Simulation summary

1. ScAgZn2 (Fm-3m, No. 225), Lu_{Sc} center, on 1 of 8 sublattice sites: PBEsol density of states within about 0.4 eV of the Fermi level 0.369 states/eV per atom